Computed values

Calculations on AgMn6Ti2O13 in R-3, rhombohedral with r2SCAN yield a largest local magnetic moment (spin contribution) of 3.930 μ_B.